Calculated properties

HSE06 ΔSCF on r2SCAN+rVV10 geometries run on α-cristobalite SiO2(101) with 4.9 single silanols per nm², C atom (in C4H9Cl2HfO; bonded to 3 H and C; one of 3 alike) of the adsorbed product of the step O-HfCl3* + tBuOH → O-HfCl2(OtBu)* + HCl (earlier: HfCl4 binds at O-H and loses Cl as HCl), coverage 0.61 per nm² (remark: not checked against measurements; the product may have lower forms) finished: core-level C 1s binding-energy shift (relative to C bonded to 3 H and C in gaseous tBuOH) = -0.39 eV